Calculated properties

Crystal & Space group & Case & Method & Remark & Result & measured \\
\hline
HgSnBi2 & R-3m & (11-20) surface, 4.4 Å film & r2SCAN & - & work function Φ 4.54 eV & - \\
mercury zinc tin antimonide (HgZnSn₂Sb₄) & I4̄, No. 82 & - & GAM & - & G_Hill 18.13 GPa; polycrystalline Young's modulus (Hill) 45.44 GPa; elastic stiffness c11 47.32 GPa; elastic stiffness c12 22.02 GPa; elastic stiffness c13 22.44 GPa & - \\
intermetallic Nb₃Mo₅ & Im3̄m, No. 229 & - & PBEsol & - & formation enthalpy -0.12 eV per atom & - \\
magnesium nickel oxide (Mg₂NiO₃) & P3̄m1, No. 164 & neutral Mg vacancy (V_{Mg}), relative to the pure elements, supercell of 54 atoms & PBEsol & - & E_form 4.95 eV & - \\
cadmium tin selenide (CdSn₃Se₄) & R3̄m, No. 166 & (101̄0) face, thickness t = 6.0 Å & HISS & - & calculated electronic band gap 0.39 eV & - \\
Li₂ZrF₆ (dilithium hexafluorozirconate) & P3̄1m, No. 162 & (101̄1) face, thickness t = 6.3 Å & HISS & - & calculated electronic band gap 10.21 eV & - \\
intermetallic NbRu₃ & P6₃/mmc, No. 194 & (0001) face, thickness t = 8.7 Å & rev-vdW-DF2 & - & DOS within ~0.2 eV of E_F 0.975 states/eV per atom & - \\
H₂MnP₂O₇ & C2/c, No. 15 & Ge replacing P (Ge_{P}), 1 out of 8 & DD-r2SCANH & - & calculated occupied-unoccupied gap 3.632 eV; total spin moment per cell 19 μB; highest spin moment of any atom 4.428 μB & - \\
intermetallic Ag₂Au₂Sn & Cm, No. 8 & - & WC & doubtful: it includes the strain energy of another functional's geometry & mixing energy relative to Ag₄Sn and Au₄Sn in the I4/m structure -44.67 meV per atom & - \\
zirconium aluminum niobium carbide (ZrAlNb₂C₃) & Cm, No. 8 & - & r2SCAN & - & calculated density 6.279 g/cm^3; average nearest-neighbor distance 2.155 angstrom; lattice parameter a 10.48 angstrom; b-axis lattice constant 3.200 angstrom; c 5.465 angstrom; β angle of the conventional unit cell 101.2 degrees & - \\
RhAl3 & P63/mmc & (11-20) surface, 6.4 Å film & PBEsol & - & DOS within ~0.2 eV of E_F 0.340 states/eV per atom & - \\
ZrO2 & Pca21 & (110) surface, 7.3 Å film & LDA & doubtful: it includes the strain energy of another functional's geometry & surface energy σ 1.68 J m⁻² & ZrO2 (monoclinic, P21/c): mean surface energy = 2.9 J/m² (surface enthalpy, hydrated surface, averaged over facets, calorimetry on nanoparticles) \\
copper tin chloride (Cu₂SnCl₆) & R3, No. 146 & nanosheet, 4L & TASK & doubtful & CBM depth below vacuum 4.34 eV & - \\
CsCl-type IrAl & - & Mo replacing Ir (Mo_{Ir}), x_Mo = 6.25% & HSE12s & - & DOS within ~0.4 eV of E_F 0.138 states/eV per atom & - \\
intermetallic SrYPb₆ & Fm3̄m, No. 225 & - & optB88-vdW & doubtful & DOS within ~0.4 eV of E_F 0.432 states/eV per atom & - \\
Heusler ZrCo₂Al & - & Ge replacing Al (Ge_{Al}), 1 out of 8 & PBEsol & - & substitution energy E_sub 0.20 eV & - \\
HgZnSSe & Pm & neutral S vacancy (next to 3 Hg and 1 Zn), 32-atom cell & HSE06 & - & calculated largest energy gap near the Fermi level 1.780 eV; calculated occupied-unoccupied gap 1.780 eV & - \\
manganese nickel oxide (Mn₂NiO₈) & - & nanosheet & PBEsol & - & E_vac − E_VBM 7.55 eV & - \\
MgYGe & I4/mmm & (001) surface, 15.1 Å film & AM05 & - & DOS within ~0.2 eV of E_F 0.290 states/eV per atom & - \\
CoB (cobalt monoboride) & Pnma, No. 62 & (110) face, thickness t = 7.8 Å & PBEsol & - & DOS within ~0.2 eV of E_F 0.560 states/eV per atom & - \\
CaCu4Zn4 & I4/m & - & LDA & - & calculated electronic band gap 0.00 eV & - \\
intermetallic U₂Ir₂In & P4/mbm, No. 127 & (100) face, thickness t = 3.8 Å & r2SCAN & - & magnetic moment 0.95 μ_B/atom & - \\
intermetallic Ti₂Ta₄Nb & P1̄, No. 2 & neutral Ta-on-Ti antisite defect (Ta_{Ti}), 35-atom supercell & r2SCAN & - & average outward breathing displacement of the defect's nearest neighbours 0.001 angstrom; maximum host-atom displacement 0.046 angstrom & - \\
barium magnesium gold silicide (BaMg₂AuSi) & I4mm, No. 107 & - & HSEsol & - & calculated electronic band gap 0.00 eV & - \\
Sr₂CuP₂O₈ & C2/m, No. 12 & (001) face, thickness t = 6.3 Å & r2SCAN+D3(BJ)-ATM & not the ground state & CBM depth below vacuum 4.54 eV & - \\
PdPtGe & I-4m2 & (100) surface, 9.9 Å film & r2SCAN+SOC & - & work function Φ 4.94 eV & - \\
magnesium chromium oxide (Mg₂Cr₂O₇) & C2/m, No. 12 & (110) face, thickness t = 9.9 Å & r2SCAN & - & average nearest-neighbor distance 1.732 angstrom; extent of the slab's atomic coordinates along the surface normal 9.322 angstrom; minimum nearest-neighbour distance 1.622 angstrom & - \\
beryllium vanadium oxide (BeV₂O₆) & C2, No. 5 & N replacing O (N_{O}) (site 3 of 3), x_N = 8.33% & r2SCAN & - & lattice parameter a 9.225 angstrom; b-axis lattice constant 3.696 angstrom; c 6.284 angstrom; mean dopant-site bond length (CN = 3) 1.971 angstrom; volume change per atom 1.556 % & - \\
scandium zirconium oxide (Sc₂ZrO) & P6₃/mmc, No. 194 & (101̄0) face, thickness t = 10.9 Å & r2SCAN & - & average nearest-neighbor distance 2.394 angstrom; extent of the slab's atomic coordinates along the surface normal 9.767 angstrom; minimum nearest-neighbour distance 2.140 angstrom & - \\
Ca2Pt4Zn3Sn & P-4m2 & Al substituting for Zn (5-fold site), 1 in 12 & HSE06 & - & DOS within ~0.4 eV of E_F 0.284 states/eV per atom & - \\
TaMoFe4 & - & (10-10) film, about 8 Å thick, with Mn for the outermost Fe & PBEsol & - & DOS within ~0.2 eV of E_F 1.299 states/eV per atom; spin polarization near E_F -3.41 %; highest spin moment of any atom 3.169 μB & - \\
intermetallic Ti₃Al₇ & C2/m, No. 12 & (110) face, thickness t = 15.0 Å & PBEsol & - & surface energy σ 1.89 J m⁻² & - \\